Calculated properties

formula & case & method & remark & molecular adsorption energy (negative if bound) [eV] \\
\hline
amorphous SiO$_{2}$ film surface with an areal OH density of 4.1/nm² & tricarbonyl(trimethylenemethane)ruthenium adsorbed on a full inhibitor layer of 1,2,4-triazole (bound by triazole + OH* → C2H2N3* + H2O; 3.4 per nm²), less one molecule per cell,, 1.45 nm² cell & HSE06-D3(BJ)//r2SCAN+rVV10 & not checked against measurements; one patch of a glass that a learned potential made; the slab has a lower form & -0.70 \\